As measured, ZrSi (phase not stated) has a density of 5.56 g/cm³ (X-ray). We ran DFT (PBE) on orthorhombic ZrSi [Cmmm, orthorhombic] and found that its density is 5.430 g/cm³, its mean distance to the nearest neighbour is 2.741 Å, its lattice constant a is 3.927 Å, its lattice constant b is 4.857 Å, its lattice constant c is 3.825 Å and its mean distance from the Zr site to its 12 nearest neighbours is 2.985 Å.